DFT results

At the HSE06, of the electrons alone, at long wavelengths level, TiWO5 (P4/nmm) shows an index of refraction of 2.054 and a birefringence of 0.307.

According to HSE06, of the electrons alone, at long wavelengths, LiLu2O2(BO3) (Pbam) has an index of refraction of 1.792 and a birefringence of 0.005.

At the PBE0, of the electrons alone, at long wavelengths level, Lu4HfO8 (Cmc21) shows an index of refraction of 1.828 and a birefringence of 0.037.

According to HSE06, on the structure from r²SCAN+U, of the electrons alone, at long wavelengths, MnVO4 (C2/m) has an index of refraction of 2.243 and a birefringence of 0.334.

At the HSEsol, of the electrons alone, at long wavelengths level, La2YTa2NbO12 (#15) shows an index of refraction of 2.051 and a birefringence of 0.107.

At the r²SCAN, of the electrons alone, at long wavelengths level, Cs5Ta2Nb3O10F10 (Pc) shows an index of refraction of 1.832 and a birefringence of 0.305.

According to r²SCAN0, of the electrons alone, at long wavelengths, Ba2Si5O12 (#198) has an index of refraction of 1.719 and a birefringence of 0.000.

According to r²SCANh, of the electrons alone, at long wavelengths, Cs7Li4TlTa4O16 (#1) has an index of refraction of 1.699 and a birefringence of 0.024.

At the HSE06, of the electrons alone, at long wavelengths level, rutile-type silica shows an index of refraction of 1.798 and a birefringence of 0.046. Experiment gives it a refractive index of 1.8 (stishovite) and a size of the birefringence of 0.027 (stishovite, at 589 nm).

At the HSE06, on the structure from r²SCAN+U, of the electrons alone, at long wavelengths level, Sm2Gd2Cu2TiO10 (#14) shows an index of refraction of 2.179 and a birefringence of 0.131.

According to r²SCAN, of the electrons alone, at long wavelengths, La2YTa3O12 (C2/c) has an index of refraction of 2.075.

According to r²SCAN, of the electrons alone, at long wavelengths, CaCu2SnGeTe4 (#1) has an index of refraction of 4.527 and a birefringence of 0.549.